1. PtRu (11-20) surface in P-6m2, 6.9 Å thick film: rMS-RPBEl density of states within about 0.2 eV of the Fermi level 1.437 states/eV per atom